First-principles data

hexagonal Mg3RhPd2Ga3 (P-62m), Mg-site In, substituted fraction x = 1/9 / r²SCAN+SOC / density of states within about 0.4 eV of the Fermi level: 0.379 states/eV per atom